Computed values

Crystal & System & Method & Remark & Mean Cl-Au ICOHP (added Cl bonded to 2 Au, with at least one of those over 0.6 Å above it) [eV] & Mean Cl-Au bond order ICOBI (added Cl bonded to 2 Au, with at least one of those over 0.6 Å above it) \\
\hline
Cl-adsorbed Au(100) (θ = 17.8 Cl/nm², initially adsorbate-free surface) & 1.34 nm² cell & r2SCAN+rVV10 & a lower structure may exist; a rebuilt layer, which a real surface needn't reach; from a provisional projection & -1.92 & 0.29 \\